Simulation summary

With DFT (PBEsol), we obtain for scheelite LuNbO4 (I4_1/a) a directional harmonic mean hole mass ⟨1/mh*⟩⁻¹ of 1.919 m_0. With r2SCAN meta-GGA, we obtain for Li2HgSiTe4 (I-42m) (remark: doubtful) a directional harmonic mean hole mass ⟨1/mh*⟩⁻¹ of 1.014 m_0. With r2SCAN meta-GGA, we obtain for Zn4Hg2Se2TeS3 (C2) a directional harmonic mean hole mass ⟨1/mh*⟩⁻¹ of 0.241 m_0, a polycrystalline shear modulus in the Voigt-Reuss-Hill approximation of 23.18 GPa, a polycrystalline Young's modulus (Hill) of 61.79 GPa, a polycrystalline Poisson's ratio ν (Hill average) of 0.333 and an isotropic aggregate VP of 3.926 km/s. With r²SCAN+D3(BJ), we obtain for CoZnI3Br (P1) (remark: doubtful) a directional harmonic mean hole mass ⟨1/mh*⟩⁻¹ of 2.999 m_0. Calculations on MgZnSi2As4 (I-4) with DFT (PBEsol) yield a directional harmonic mean hole mass ⟨1/mh*⟩⁻¹ of 0.180 m_0, a polycrystalline shear modulus in the Voigt-Reuss-Hill approximation of 34.12 GPa, a polycrystalline Young's modulus (Hill) of 87.75 GPa, a C11 of 102.5 GPa and a C12 of 50.07 GPa. Calculations on Rb3KH4 (Cmmm) with DFT-LDA (remark: doubtful) yield a directional harmonic mean hole mass ⟨1/mh*⟩⁻¹ of 0.559 m_0. With r²SCAN+D4, we obtain for Sr2As2O2Te3 (C2/m) a directional harmonic mean hole mass ⟨1/mh*⟩⁻¹ of 0.230 m_0. With HLE16, we obtain for Be3Cd2Zn2Se7 (R3m) a directional harmonic mean hole mass ⟨1/mh*⟩⁻¹ of 0.756 m_0. With DFT (PBEsol), we obtain for YLiO2 (R-3m) a directional harmonic mean hole mass ⟨1/mh*⟩⁻¹ of 1.316 m_0, a C11 of 194.2 GPa, a C12 of 58.57 GPa, a C13 of 48.25 GPa and a C33 of 224.8 GPa. With r²SCAN+D3(BJ), we obtain for SrB2HfO6 (R-3c) (remark: doubtful) a directional harmonic mean hole mass ⟨1/mh*⟩⁻¹ of 2.328 m_0. With DFT-LDA, we obtain for Mg2GeSe4 (I-42m) (remark: doubtful) a directional harmonic mean hole mass ⟨1/mh*⟩⁻¹ of 1.156 m_0. With DFT (PBEsol), we obtain for MgCdZnS3 (P3m1) a directional harmonic mean hole mass ⟨1/mh*⟩⁻¹ of 0.441 m_0, a polycrystalline shear modulus in the Voigt-Reuss-Hill approximation of 20.77 GPa, a polycrystalline Young's modulus (Hill) of 56.26 GPa, a C11 of 96.56 GPa and a C12 of 47.70 GPa.